Computed values

At the r2SCAN+rVV10 level, an O₂Si≡Si• centre near the SiO2/Si(110) interface (1.4 Å into the amorphous SiO2 from interface 1, total charge 0, reaction: Si• + HF → Si-F + H) (remark: one path at one site in one model; the released atom ends up bonded, not free; more than one step, with one saddle converged; not checked against measurements) shows a transition-state energy relative to the isolated neutral dangling bond and gas-phase HF of -0.15 eV.